Computed values

Formula, Space group, System, Method, Remark, Result
B3 BeTe, -, -, r2SCAN, signs depend on the cell's orientation, electronic part of the linear electro-optic coefficient r41 -0.70 pm/V
AuS2Br2, "P-1, #2", -, r2SCAN+rVV10, -, EFG tensor eigenvalue Vzz for Au -9.09 ×10²¹ V/m²; gold electric field gradient (EFG) asymmetry parameter 0.53; Au quadrupolar coupling constant CQ (absolute value) 120 MHz; max. NQR freq. (Au) 62.9 MHz
Fe3BaCsF12, "C2/c, #15", -, r2SCAN + SOC, -, magnetocrystalline anisotropy coefficient 0.015 MJ/m³; magnetic anisotropy energy (MAE) 0.0086 meV per magnetic atom
bilayer with PbI2 on top of MgAl2Se4, -, -, r2SCAN+rVV10 with HSE06 band edges, -, CBM of the top layer relative to the bottom layer -1.060 eV
amorphous LaAlO3, -, "substitutional bismuth on the lanthanum site, ⟨…⟩ over sites", r2SCAN, the same calculation in HSE06 failed its lab check; a learned potential made the glass, (+/0) thermodynamic transition level above the valence band edge 0.14 eV; (0/-) thermodynamic transition level above the valence band edge 3.25 eV
Ni10YLa, "Pmmm, #47", -, r2SCAN + SOC, -, magnetocrystalline anisotropy coefficient 0.14 MJ/m³; magnetic anisotropy energy (MAE) 0.014 meV per magnetic atom; magnetic anisotropy field HK 1.3 T; magnetic hardness parameter √(K/(μ₀M_s²)) 1.57
Rb2As3, Fmmm, -, HSE06 + SOC, -, undoped Seebeck coefficient at 600 K in the density-of-states scattering model 734 μV/K; undoped Seebeck coefficient at 900 K in the density-of-states scattering model 502 μV/K
GaCo3Nb2, "P63/mmc, #194", -, r2SCAN + SOC, -, Nb orbital moment for magnetization along the c axis -0.017 Bohr magnetons; Ga orbital moment for magnetization along the c axis 0.001 Bohr magnetons; local orbital moment on Nb for spin quantisation along the a axis 0.005 Bohr magnetons; local orbital moment on Ga for spin quantisation along the a axis -0.003 Bohr magnetons
Pd5Pt2Au, C2/m, 197Au Mössbauer spectrum, r2SCAN, -, QS(Au) -0.73 mm/s; EFG tensor eigenvalue Vzz for Au -6.85 ×10²¹ V/m²; gold electric field gradient (EFG) asymmetry parameter 0.04
4H SiC(10-10)/cubic CsPbF3(100) heterojunction, -, -, r2SCAN+rVV10 with HSE06 band edges, this method missed its lab check, CBM of the film relative to the substrate 0.82 eV
LiSbF6, "R-3, #148", "substitutional molybdenum on the antimony site, in the growth environment that most promotes this defect", r2SCAN with HSE06 band edges, -, formation energy with the Fermi level at midgap -0.55 eV
ErH2 on GaN(0001), -, -, r2SCAN, -, interfacial energy per unit area (γ_int) 0.90 J m-2
NiCa4O6, "R-3c, #167", hole transport, HSE06 + SOC, "The holes are so heavy that they may hop rather than move in bands, which the calculation assumes", absolute Seebeck coefficient S(T = 300 K) at doping level N = 1e+18 cm⁻³ 776 μV/K; absolute Seebeck coefficient S(T = 300 K) at doping level N = 1e+19 cm⁻³ 578 μV/K; absolute Seebeck coefficient S(T = 300 K) at doping level N = 1e+20 cm⁻³ 380 μV/K; absolute Seebeck coefficient S(T = 300 K) at doping level N = 1e+21 cm⁻³ 187 μV/K
CoRuS4, P21/c, -, r2SCAN + SOC, -, magnetocrystalline anisotropy coefficient 0.087 MJ/m³; magnetic anisotropy energy (MAE) 0.048 meV per magnetic atom
CuMnCaAs2, "I-4m2, #119", -, r2SCAN + SOC, -, magnetocrystalline anisotropy coefficient -0.0016 MJ/m³; magnetic anisotropy energy (MAE) -0.0010 meV per magnetic atom
Ba4AsSe2, "Cmcm, #63", -, HSE06, -, calculated bandgap 0.24 eV